## a-In–Ga–Zn–O with cation ratio In:Ga:Zn = 1:1:2, Zn atom (bonded to 4 O; 3.94 Å from the defect) at interstitial H (charge -1; as a hydroxyl; nearest metals In at 2.5 Å, In at 2.6 Å, In at 2.8 Å, Zn at 2.8 Å and Ga at 3.0 Å)
r2SCAN meta-GGA results
remark: not checked against measurements; a learned potential made the glass; metals trap two of the electrons, and in HSE06 such forms are almost never as stable as charge +1; includes a lasting rearrangement of the glass; without the cell's charged background, about 0.2 eV higher per unit of positive charge; with the core hole its sign may differ
Zn 1s XPS binding energy shift (initial-state approximation) referenced to the mean of all Zn sites in the defect-free film: -0.35 eV
defect-induced initial-state shift in the Zn 1s binding energy of the same atom: 0.18 eV

## InGaZnO₄ (amorphous, quench rate = 270 K/ps), Zn atom (bonded to 5 O; to 4 O without the defect; 2.97 Å from the defect) at interstitial H (charge -1; as H on metal; nearest metals Zn at 1.7 Å, Zn at 1.7 Å, Zn at 2.4 Å, Zn at 2.5 Å and Zn at 3.0 Å)
r2SCAN meta-GGA results
remark: not checked against measurements; a learned potential made the glass; usually not the lowest form at this charge; without the cell's charged background, about 0.2 eV higher per unit of positive charge; with the core hole its sign may differ
Zn 1s XPS binding energy shift (initial-state approximation) referenced to the mean of all Zn sites in the defect-free film: -0.49 eV
defect-induced initial-state shift in the Zn 1s binding energy of the same atom: -0.21 eV

## a-InZnO (In:Zn = 1:3), Zn atom (bonded to 4 O; 3.52 Å from the defect) at an O vacancy holding one H (charge -1; as H on metal; the missing O was bonded to 1 In and 3 Zn; nearest metals Zn at 1.5 Å, Zn at 1.8 Å, In at 2.0 Å, Zn at 2.5 Å and Zn at 3.1 Å)
r2SCAN meta-GGA results
remark: not checked against measurements; a learned potential made the glass; it may ionize in a larger cell; metals trap two of the electrons, and in HSE06 such forms are almost never as stable as charge +1; without the cell's charged background, about 0.2 eV higher per unit of positive charge; with the core hole its sign may differ
Zn 1s XPS binding energy shift (initial-state approximation) referenced to the mean of all Zn sites in the defect-free film: 0.53 eV
defect-induced initial-state shift in the Zn 1s binding energy of the same atom: 0.14 eV

## a-In–Ga–Zn–O with cation ratio In:Ga:Zn = 5:1:6, Zn atom (bonded to 4 O; 2.33 Å from the defect) at interstitial H (charge -1; as a hydroxyl; nearest metals Zn at 2.3 Å, In at 2.6 Å, In at 2.8 Å, Zn at 2.9 Å and In at 2.9 Å)
r2SCAN meta-GGA results
remark: not checked against measurements; a learned potential made the glass; it may ionize in a larger cell; metals trap two of the electrons, and in HSE06 such forms are almost never as stable as charge +1; without the cell's charged background, about 0.2 eV higher per unit of positive charge; with the core hole its sign may differ
Zn 1s XPS binding energy shift (initial-state approximation) referenced to the mean of all Zn sites in the defect-free film: 0.16 eV
defect-induced initial-state shift in the Zn 1s binding energy of the same atom: 0.01 eV

## a-GaZnO (Ga:Zn = 1:2), Zn atom (bonded to 4 O; 2.49 Å from the defect) at interstitial H (charge -1; as a hydroxyl; nearest metals Zn at 2.4 Å, Ga at 2.5 Å, Zn at 2.5 Å, Zn at 2.5 Å and Ga at 3.0 Å)
r2SCAN meta-GGA results
remark: not checked against measurements; a learned potential made the glass; metals trap two of the electrons, and in HSE06 such forms are almost never as stable as charge +1; without the cell's charged background, about 0.2 eV higher per unit of positive charge; with the core hole its sign may differ
Zn 1s XPS binding energy shift (initial-state approximation) referenced to the mean of all Zn sites in the defect-free film: -0.09 eV
defect-induced initial-state shift in the Zn 1s binding energy of the same atom: 0.12 eV

## amorphous In-Ga-Zn oxide (In:Ga:Zn = 3:1:2), Zn atom (bonded to 4 O; 3.22 Å from the defect) at an O vacancy holding two H (charge +2; as one H on metal and a hydroxyl; the missing O was bonded to 2 In and 1 Ga; nearest metals Ga at 1.8 Å, In at 2.2 Å, In at 2.4 Å, Ga at 3.4 Å and Zn at 3.5 Å)
r2SCAN meta-GGA results
remark: not checked against measurements; a learned potential made the glass; without the cell's charged background, about 0.2 eV higher per unit of positive charge; with the core hole its sign may differ
Zn 1s XPS binding energy shift (initial-state approximation) referenced to the mean of all Zn sites in the defect-free film: 0.37 eV
defect-induced initial-state shift in the Zn 1s binding energy of the same atom: 0.11 eV

## a-In–Ga–Zn–O with cation ratio In:Ga:Zn = 1:1:4, Zn atom (bonded to 5 O; 3.73 Å from the defect) at an O vacancy holding one H (charge -1; as H on metal; the missing O was bonded to 2 Ga and 1 Zn; nearest metals Ga at 1.8 Å, Zn at 1.9 Å, Ga at 2.7 Å, Ga at 3.1 Å and Ga at 3.4 Å)
r2SCAN meta-GGA results
remark: not checked against measurements; a learned potential made the glass; it may ionize in a larger cell; metals trap two of the electrons, and in HSE06 such forms are almost never as stable as charge +1; without the cell's charged background, about 0.2 eV higher per unit of positive charge; with the core hole its sign may differ
Zn 1s XPS binding energy shift (initial-state approximation) referenced to the mean of all Zn sites in the defect-free film: -0.01 eV
defect-induced initial-state shift in the Zn 1s binding energy of the same atom: -0.11 eV

## a-GaZnO (Ga:Zn = 1:1), Zn atom (bonded to 4 O; 3.74 Å from the defect) at interstitial H (charge -1; as H on metal; nearest metals Zn at 1.7 Å, Zn at 1.9 Å, Zn at 2.3 Å, Zn at 2.8 Å and Zn at 3.0 Å)
r2SCAN meta-GGA results
remark: not checked against measurements; a learned potential made the glass; usually not the lowest form at this charge; includes a lasting rearrangement of the glass; without the cell's charged background, about 0.2 eV higher per unit of positive charge; with the core hole its sign may differ
Zn 1s XPS binding energy shift (initial-state approximation) referenced to the mean of all Zn sites in the defect-free film: -0.24 eV
defect-induced initial-state shift in the Zn 1s binding energy of the same atom: -0.05 eV

## a-In–Ga–Zn–O with cation ratio In:Ga:Zn = 2:1:1, Zn atom (bonded to 5 O; 2.49 Å from the defect) at interstitial H (charge +1; as a hydroxyl; nearest metals Zn at 2.5 Å, In at 2.5 Å, In at 2.6 Å, Ga at 2.7 Å and In at 3.1 Å)
r2SCAN meta-GGA results
remark: not checked against measurements; a learned potential made the glass; without the cell's charged background, about 0.2 eV higher per unit of positive charge; with the core hole its sign may differ
Zn 1s XPS binding energy shift (initial-state approximation) referenced to the mean of all Zn sites in the defect-free film: -0.28 eV
defect-induced initial-state shift in the Zn 1s binding energy of the same atom: 0.02 eV

## a-GaZnO (Ga:Zn = 1:5), Zn atom (bonded to 4 O; 3.89 Å from the defect) at an O vacancy holding two H (charge 0; as two H on metals; the missing O was bonded to 2 Ga and 1 Zn; nearest metals Ga at 1.7 Å, Zn at 1.9 Å, Ga at 2.9 Å, Zn at 3.4 Å and Zn at 3.6 Å)
r2SCAN meta-GGA results
remark: not checked against measurements; a learned potential made the glass; includes a lasting rearrangement of the glass; with the core hole its sign may differ
Zn 1s XPS binding energy shift (initial-state approximation) referenced to the mean of all Zn sites in the defect-free film: -0.18 eV
defect-induced initial-state shift in the Zn 1s binding energy of the same atom: 0.20 eV

## amorphous In-Ga-Zn oxide (In:Ga:Zn = 4:2:3), Zn atom (with a share of the trapped electrons; neighbours O at 1.96, 1.96 and 2.05 Å; nearest metal In at 2.74 Å; 2.91 Å from the defect) at interstitial H (charge -1; as a hydroxyl; nearest metals Zn at 2.3 Å, Ga at 2.5 Å, Zn at 2.6 Å, In at 2.8 Å and Zn at 2.9 Å)
r2SCAN meta-GGA results
remark: not checked against measurements; a learned potential made the glass; it may ionize in a larger cell; metals trap two of the electrons, and in HSE06 such forms are almost never as stable as charge +1; includes a lasting rearrangement of the glass; without the cell's charged background, about 0.2 eV higher per unit of positive charge; with the core hole its sign may differ
Zn 1s XPS binding energy shift (initial-state approximation) referenced to the mean of all Zn sites in the defect-free film: 0.43 eV
defect-induced initial-state shift in the Zn 1s binding energy of the same atom: 0.62 eV

## amorphous In-Ga-Zn oxide (In:Ga:Zn = 1:3:6), Zn atom (bonded to 4 O; 2.54 Å from the defect) at interstitial H (charge -1; as a hydroxyl; nearest metals Zn at 2.4 Å, Zn at 2.5 Å, Zn at 2.6 Å, Ga at 2.6 Å and Zn at 3.0 Å)
r2SCAN meta-GGA results
remark: not checked against measurements; a learned potential made the glass; metals trap two of the electrons, and in HSE06 such forms are almost never as stable as charge +1; includes a lasting rearrangement of the glass; without the cell's charged background, about 0.2 eV higher per unit of positive charge; with the core hole its sign may differ
Zn 1s XPS binding energy shift (initial-state approximation) referenced to the mean of all Zn sites in the defect-free film: 0.36 eV
defect-induced initial-state shift in the Zn 1s binding energy of the same atom: -0.23 eV

## amorphous In-Ga-Zn oxide (In:Ga:Zn = 1:3:2), Zn atom (bonded to 4 O; 2.40 Å from the defect) at interstitial H (charge -1; as a hydroxyl; nearest metals Zn at 2.4 Å, Zn at 2.5 Å, Ga at 2.5 Å, Zn at 2.8 Å and In at 3.1 Å)
r2SCAN meta-GGA results
remark: not checked against measurements; a learned potential made the glass; metals trap two of the electrons, and in HSE06 such forms are almost never as stable as charge +1; includes a lasting rearrangement of the glass; without the cell's charged background, about 0.2 eV higher per unit of positive charge; with the core hole its sign may differ
Zn 1s XPS binding energy shift (initial-state approximation) referenced to the mean of all Zn sites in the defect-free film: -0.46 eV
defect-induced initial-state shift in the Zn 1s binding energy of the same atom: -0.34 eV

## a-In–Ga–Zn–O with cation ratio In:Ga:Zn = 2:1:2, Zn atom (neighbours O at 1.93, 1.95 and 1.98 Å; H at 1.64 Å; nearest metal In at 2.82 Å; 1.64 Å from the defect) at interstitial H (charge -1; as H on metal; nearest metals Zn at 1.6 Å, In at 2.0 Å, Zn at 2.8 Å, Zn at 3.5 Å and Zn at 3.6 Å)
r2SCAN meta-GGA results
remark: not checked against measurements; a learned potential made the glass; usually not the lowest form at this charge; without the cell's charged background, about 0.2 eV higher per unit of positive charge; with the core hole its sign may differ
Zn 1s XPS binding energy shift (initial-state approximation) referenced to the mean of all Zn sites in the defect-free film: 0.05 eV
defect-induced initial-state shift in the Zn 1s binding energy of the same atom: 0.04 eV

## amorphous In-Ga-Zn oxide (In:Ga:Zn = 4:1:1), Zn atom (bonded to 5 O; 3.15 Å from the defect) at interstitial H (charge -1; as a hydroxyl; nearest metals Ga at 2.5 Å, Zn at 2.7 Å, In at 2.7 Å, Zn at 3.1 Å and In at 3.2 Å)
r2SCAN meta-GGA results
remark: not checked against measurements; a learned potential made the glass; it may ionize in a larger cell; metals trap two of the electrons, and in HSE06 such forms are almost never as stable as charge +1; without the cell's charged background, about 0.2 eV higher per unit of positive charge; with the core hole its sign may differ
Zn 1s XPS binding energy shift (initial-state approximation) referenced to the mean of all Zn sites in the defect-free film: 0.27 eV
defect-induced initial-state shift in the Zn 1s binding energy of the same atom: -0.02 eV

## a-InZnO (In:Zn = 1:5), Zn atom (bonded to 4 O; to 5 O without the defect; 2.05 Å from the defect) at an O vacancy (charge +2; the missing O was bonded to 4 Zn; nearest metals Zn at 2.1 Å, Zn at 2.5 Å, Zn at 2.6 Å, Zn at 2.7 Å and Zn at 3.7 Å)
r2SCAN meta-GGA results
remark: not checked against measurements; a learned potential made the glass; includes a lasting rearrangement of the glass; without the cell's charged background, about 0.2 eV higher per unit of positive charge; with the core hole its sign may differ
Zn 1s XPS binding energy shift (initial-state approximation) referenced to the mean of all Zn sites in the defect-free film: 0.54 eV
defect-induced initial-state shift in the Zn 1s binding energy of the same atom: 0.39 eV